Computed values

hydroxylated monoclinic ZrO₂ (-111) facet with 4.5 μ-OH groups per nm², surface Zr atom (bonded to 6 O, and to O of the adsorbate; 1.5 Å below the adsorbate-free surface's top heavy atom) beside the adsorbed product of the step (O)2Zr(C5H5)(NMe2)* + H2O → (O)2Zr(C5H5)(OH)* + HNMe2 (earlier: ZrCp(NMe2)3 binds at O-H and loses NMe2 as HNMe2, then the grafted group loses NMe2 as HNMe2 to another O-H), coverage 0.75 per nm² by r2SCAN+rVV10 (remark: the product may have lower forms) -> shortest bond length Zr-O 2.06 Å, longest bond length Zr-O 2.27 Å, bond length Zr-O (to the adsorbate) 2.19 Å